DFT results

r2SCAN run on O vacancy near the interface of SiO2 on polar 4H-SiC surfaces, 5.0 Å into the amorphous SiO2 from interface 1, the Si face (0001) of 4H-SiC against SiO2, site bonded to 2 Si (remark: one site in one model; shallow levels aren't counted) finished: stable charge across the gap of 4H-SiC = 0.00 e